- Mg3H4O in P-3m1, no. 164, temperature: 300: Boltzmann equation in r2SCAN+rVV10 mean fractional phonon linewidth ⟨Γ/ω⟩ at room temperature from vdW-corrected r²SCAN 1.4 %, fractional contribution of intermode tunnelling to κ_ph at room temperature from the phonon Boltzmann equation in r2SCAN 1.00 %